Computed values

Cs2Zn10P3Br13 in Pc by r²SCAN+rVV10 → mass per unit volume 4.29 g/cm3, ΔE vs. competing phases 3 meV per atom, cohesive energy 2.71 eV/atom
TlLuTe2 in R-3m by r²SCAN+rVV10 → mass per unit volume 6.92 g/cm3, ΔE vs. competing phases 289 meV per atom, cohesive energy 3.83 eV/atom, electronic DOS g(EF) 0.44 per eV per atom; vs lab value: density 7.73 g/cm³ (α-NaFeO2 type, X-ray density)
Hf3Ti3CoIn2 in P-62m by DFT-r2SCAN → mass per unit volume 9.31 g/cm3, cohesive energy 4.94 eV/atom, electronic DOS g(EF) 0.976 per eV per atom
CaSi2H4I2 in C2/m by rev-vdW-DF2 → mass per unit volume 3.05 g/cm3, ΔE vs. competing phases 50 meV per atom
Pm2GeBr2 in R-3m by optB86b-vdW → mass per unit volume 5.70 g/cm3, ΔE vs. competing phases -32 meV per atom
ZrPdCl6 in C2/c by r²SCAN+rVV10 → mass per unit volume 3.20 g/cm3, ΔE vs. competing phases 21 meV per atom, cohesive energy 3.88 eV/atom
lithium gallium hydride (LiGaH4) in P21/c by r²SCAN+rVV10 → mass per unit volume 2.59 g/cm3, cohesive energy 2.39 eV/atom
In4CdSb4S in R3m by r²SCAN+rVV10 → mass per unit volume 5.51 g/cm3, ΔE vs. competing phases 36 meV per atom, cohesive energy 2.90 eV/atom, electronic DOS g(EF) 0.00 per eV per atom
ZnBeSe4C4N4 in P-4 by DFT-r2SCAN → mass per unit volume 2.45 g/cm3, ΔE vs. competing phases 300 meV per atom, cohesive energy 4.63 eV/atom
RbSnSb in P63mc by DFT-r2SCAN → mass per unit volume 4.61 g/cm3, ΔE vs. competing phases -31 meV per atom, cohesive energy 2.62 eV/atom
Rh2RbH7 in Cmmm by r²SCAN+rVV10 → mass per unit volume 5.44 g/cm3, ΔE vs. competing phases 40 meV per atom, cohesive energy 3.02 eV/atom, electronic DOS g(EF) 0.15 per eV per atom
Ga3Cu4Nb6 in P212121 by DFT-r2SCAN → mass per unit volume 8.69 g/cm3, ΔE vs. competing phases 21 meV per atom, cohesive energy 5.07 eV/atom, electronic DOS g(EF) 0.64 per eV per atom
RbMo2SbO8 in Cc by r²SCAN+rVV10 → mass per unit volume 5.19 g/cm3, ΔE vs. competing phases 14 meV per atom, cohesive energy 5.25 eV/atom
AgPrCl4 in P3 by r²SCAN+rVV10 → mass per unit volume 4.74 g/cm3, ΔE vs. competing phases 18 meV per atom
Ti3SnH in P63/mmc by DFT-r2SCAN → mass per unit volume 6.04 g/cm3, ΔE vs. competing phases 44 meV per atom, cohesive energy 4.33 eV/atom, electronic DOS g(EF) 0.76 per eV per atom
HfK2O3 in P63/mcm by r²SCAN+rVV10 → mass per unit volume 5.33 g/cm3, ΔE vs. competing phases 100 meV per atom, cohesive energy 5.52 eV/atom
321 MAX phase Nb3CAs2 by r²SCAN+rVV10 → mass per unit volume 7.96 g/cm3, ΔE vs. competing phases -16 meV per atom, cohesive energy 6.50 eV/atom, electronic DOS g(EF) 0.24 per eV per atom
SnZnK2 in Cmcm by r²SCAN+rVV10 → mass per unit volume 3.15 g/cm3, ΔE vs. competing phases -12 meV per atom, cohesive energy 1.99 eV/atom
CsSnCl3 in Cmcm by r²SCAN+rVV10 → mass per unit volume 3.74 g/cm3, ΔE vs. competing phases 43 meV per atom, cohesive energy 3.32 eV/atom; vs lab value: CsSnCl3 (monoclinic, P21/c): density 3.46 g/cm³ (single crystal, X-ray density)
Al2CaLiSi2 in P63/mmc by DFT-PBEsol → mass per unit volume 2.20 g/cm3, electronic DOS g(EF) 0.26 per eV per atom
orthorhombic lead hafnate in Pbam by DFT-r2SCAN → mass per unit volume 10.22 g/cm3, cohesive energy 6.30 eV/atom
rhombohedral double perovskite TaBiBa2O6 by DFT-r2SCAN → mass per unit volume 8.01 g/cm3, ΔE vs. competing phases 10 meV per atom, cohesive energy 5.91 eV/atom
KNaMgP in P4/nmm by r²SCAN+rVV10 → mass per unit volume 1.75 g/cm3, cohesive energy 2.43 eV/atom, electronic DOS g(EF) 0.119 per eV per atom
TeO2 in P-421m by r²SCAN+D4 → mass per unit volume 5.17 g/cm3, ΔE vs. competing phases 19 meV per atom; vs lab value: TeO2 (phase not stated): density 5.91 g/cm³ (one of two forms listed, form not named)